crystal	system	theory	remark	result
α-cristobalite SiO2(101) with 4.9 single silanols per nm²	band of the C-O stretch of CO bonded to Ru (the higher in wavenumber of 2 such; one mode per cell) at the reacting site after the step O-H* + RuCpEt(CO)2 → O-Ru(C5H5)(CO)2* + C2H6, 1.6 nm² cell	r2SCAN+rVV10	the product may have lower forms	mean internuclear distance r of the bonds taking part in the stretch 1.148 Å; Cartesian force constant of the bonded pair projected onto the bond axis 102.3 eV/Å²
otherwise H-terminated Si(111)	band of the Si-Cl stretch of Cl bonded to Si (2 modes per cell) at the reacting site after the step SiH2Cl2(g) → SiH2Cl* + Cl* (at two neighbouring top atoms (bare Si and bare Si)), 1.2 nm² cell	rev-vdW-DF2	the product may have lower forms	mean internuclear distance r of the bonds taking part in the stretch 2.093 Å
β-Si3N4(0001) functionalized with NH2 at 6.0/nm² and NH at 6.0/nm²	band of the C-H stretch of CH bonded to two C and Ru (4 modes per cell) at the reacting site after the step N-H* + Ru(EtCp)(dmpd) → N-Ru(EtCp)* + Hdmpd (dmpd = 2,4-dimethylpentadienyl), 1.5 nm² cell	GGA-PBEsol	the product may have lower forms	mean internuclear distance r of the bonds taking part in the stretch 1.093 Å
uncovered (0001) face of ruthenium	band of the antisymmetric Si-C stretch of CH3 bonded to Ru and Si (one mode per cell) at the reacting site after the step SiHMe3 → SiMe3* + H*, 1.0 nm² cell	GGA-PBEsol	the product may have lower forms	mean internuclear distance r of the bonds taking part in the stretch 1.930 Å